First-principles data

Within HSE03, Na3Li3CdBr8 (C2/m) (remark: doubtful: it includes the strain energy of another functional's geometry) is found to have an energy of mixing from Na6CdBr8 and Li6CdBr8 in the Fm-3m structure of 15.46 meV/atom.